Computed values

Crystal	System	Functional	Remark	Result
amorphous oxide with a metal composition of In:Ga:Zn = 1:3:2	O atom (bonded to 1 In and 3 Zn at 1.96 to 2.11 Å), defect-free, quenched sample 3	r2SCAN with semicore states	such values missed their lab check; a learned potential made the glass; the sign means little, as η is near 1	¹⁷O NMR quadrupolar coupling parameter C_Q 1.93 MHz
a-InGaZnO4 (low density, 5.24 g/cc)	O atom (bonded to 2 In and 2 Zn; 3.77 Å from the defect) at an O vacancy holding two H (charge +2; as one H on metal and a hydroxyl; the missing O was bonded to 2 In and 2 Zn; nearest metals Zn at 1.9 Å, Zn at 2.0 Å, In at 2.3 Å, In at 2.7 Å and Ga at 3.5 Å)	HSE06 on r2SCAN geometries	such values missed their lab check; a learned potential made the glass	¹⁷O NMR quadrupolar coupling parameter C_Q 4.76 MHz
amorphous In-Ga oxide (In:Ga = 1:1)	O atom (bonded to 1 In and 2 Ga; 3.64 Å from the defect) at interstitial H (charge +1; as a hydroxyl; nearest metals In at 2.7 Å, In at 2.7 Å, In at 2.7 Å, Ga at 3.0 Å and In at 3.3 Å)	HSE06 on r2SCAN geometries	such values missed their lab check; a learned potential made the glass	¹⁷O NMR quadrupolar coupling parameter C_Q 5.69 MHz
amorphous In-Ga-Zn oxide (In:Ga:Zn = 10:1:1)	O atom (bonded to 4 In at 2.12 to 2.30 Å) (the higher in coupling of 2 such), defect-free, quenched sample 4	LAK on r2SCAN geometries	such values missed their lab check; a learned potential made the glass; the sign means little, as η is near 1	¹⁷O NMR quadrupolar coupling parameter C_Q 2.33 MHz
amorphous oxide with a metal composition of In:Ga:Zn = 2:1:2	O atom (bonded to 1 In and 2 Ga at 1.88 to 2.31 Å), defect-free, quenched sample 1	LAK on r2SCAN geometries	such values missed their lab check; a learned potential made the glass	¹⁷O NMR quadrupolar coupling parameter C_Q 4.94 MHz
amorphous In-Ga-Zn oxide (In:Ga:Zn = 4:1:1)	O atom (bonded to 2 In and 2 Zn; 2.89 Å from the defect) at interstitial H (charge +1; as a hydroxyl; nearest metals Zn at 2.2 Å, Zn at 2.3 Å, In at 2.7 Å, In at 2.7 Å and In at 2.8 Å)	DFT (r2SCAN)	such values missed their lab check; a learned potential made the glass; includes a lasting rearrangement of the glass	¹⁷O NMR quadrupolar coupling parameter C_Q -2.77 MHz; quadrupolar asymmetry parameter η_Q 0.53
amorphous In-Zn oxide (In:Zn = 5:1)	O atom (bonded to 2 In and 2 Zn at 1.95 to 2.19 Å), defect-free, quenched sample 2	HSE06 on r2SCAN geometries	such values missed their lab check; a learned potential made the glass	¹⁷O NMR quadrupolar coupling parameter C_Q 2.42 MHz
amorphous oxide with a metal composition of In:Ga:Zn = 4:2:3	O atom (bonded to 1 In and 2 Ga at 1.91 to 2.14 Å), defect-free, quenched sample 5	HSE06 on r2SCAN geometries	such values missed their lab check; a learned potential made the glass	¹⁷O NMR quadrupolar coupling parameter C_Q 3.98 MHz
amorphous In-Ga-Zn oxide (In:Ga:Zn = 1:1:4)	O atom (bonded to 1 Ga and 2 Zn at 1.84 to 1.95 Å), defect-free, quenched sample 3	LAK on r2SCAN geometries	such values missed their lab check; a learned potential made the glass	¹⁷O NMR quadrupolar coupling parameter C_Q 4.50 MHz